Computed values

At the r2SCAN+rVV10 level, Cs3P2 (C2/c) shows a magnetic moment at the P site of 0.15 μB.
At the r2SCAN level, Ca4GaAl (F-43m) shows a magnetic moment at the Ga site of 0.19 μB.
At the r2SCAN level, MnFe14Zn (Cmmm) shows a magnetic moment at the Mn site of 3.30 μB and a magnetic moment at the Zn site of -0.10 μB.
According to r2SCAN, Na2AgPdF6 (P1) has a magnetic moment at the Pd site of 0.65 μB.
According to r2SCAN, Rb2AgCl2F2 (I4/mmm) has a magnetic moment at the Ag site of 0.48 μB, a magnetic moment at the Cl site of 0.11 μB and a magnetic moment at the F site of 0.13 μB.
At the r2SCAN level, Mn2NiPd8 (C2/m) shows a magnetic moment at the Ni site of 1.22 μB.
According to r2SCAN+U, Cs2NiCo3F12 (C2/m) has a magnetic moment at the Ni site of -1.71 μB.
At the r2SCAN level, LiPu(HF2)2F2 (P2_1/c) shows a magnetic moment at the Pu site of 4.40 μB.
At the r2SCAN level, Rb2IrBr2F4 (I4/mmm) shows a magnetic moment at the Ir site of 0.53 μB and a magnetic moment at the F site of 0.06 μB.
At the r2SCAN level, AlRhIrO6 (P-31c) shows a magnetic moment at the Rh site of 0.40 μB, a magnetic moment at the Ir site of 0.72 μB and a magnetic moment at the O site of 0.22 μB.
According to r2SCAN, cubic Laves phase PuCo2 has a magnetic moment at the Pu site of 5.07 μB and a magnetic moment at the Co site of -1.52 μB.
At the r2SCAN level, LaEuCuS3 (Pnma) shows a magnetic moment at the Eu site of 6.81 μB.
According to r2SCAN, Gd2(CO3)3 (I2_13) has a magnetic moment at the Gd site of 6.90 μB.
At the r2SCAN level, RbBe2PuF8 (R32) shows a magnetic moment at the Pu site of 4.40 μB.
At the r2SCAN level, Co2Pt (C2/m) shows a magnetic moment at the Pt site of 0.38 μB.
According to r2SCAN+U, K2MnU3O11 (R-3c) has a magnetic moment at the Mn site of 4.28 μB and a magnetic moment at the U site of 0.05 μB.
According to r2SCAN+U, Na2NiInO4 (P2/m) has a magnetic moment at the Ni site of 1.12 μB.
At the r2SCAN level, Ni2MnS4 (Imma) shows a magnetic moment at the Mn site of 3.27 μB.
According to r2SCAN+U, Ac2NiCoO6 (R-3) has a magnetic moment at the Ni site of 1.53 μB, a magnetic moment at the Co site of 1.53 μB and a magnetic moment at the O site of -0.04 μB.
At the r2SCAN+U level, KCdCrF6 (P-31c) shows a magnetic moment at the Cr site of 2.42 μB.
At the r2SCAN+U level, LiCrV(P2O7)2 (P1) shows a magnetic moment at the Cr site of 2.43 μB and a magnetic moment at the V site of 0.82 μB.
According to r2SCAN, Fe6CoPt (R-3m) has a magnetic moment at the Co site of 1.99 μB and a magnetic moment at the Pt site of 0.59 μB.
At the r2SCAN+U level, Li2PuF6 (P-31m) shows a magnetic moment at the Pu site of 3.52 μB.
At the r2SCAN+U level, BaFePuO6 (P-31c) shows a magnetic moment at the Fe site of 3.96 μB and a magnetic moment at the Pu site of 1.30 μB.
According to r2SCAN, Na4Mn3CrS8 (C2/m) has a magnetic moment at the Cr site of -2.70 μB.
According to r2SCAN, Ba2NiC2 (P-3m1) has a magnetic moment at the Ba site of 0.10 μB and a magnetic moment at the Ni site of 0.15 μB.
At the r2SCAN level, Gd2Co2Al (Immm) shows a magnetic moment at the Gd site of 7.27 μB and a magnetic moment at the Co site of -1.36 μB.
At the r2SCAN+U level, AgV2(PO4)(P2O7) (C2/c) shows a magnetic moment at the V site of 1.52 μB.
At the r2SCAN level, Ra2Am(BO3)2 (C2/m) shows a magnetic moment at the Am site of 6.17 μB.
According to r2SCAN, Rh2Cm5O12 (C2/m) has a magnetic moment at the Rh site of -0.51 μB.
According to r2SCAN, TiNiB3 (Cmcm) has a magnetic moment at the Ti site of 0.04 μB and a magnetic moment at the Ni site of 0.23 μB.
At the r2SCAN level, LiHgCdF6 (P312) shows a magnetic moment at the Hg site of 0.29 μB and a magnetic moment at the Cd site of 0.05 μB.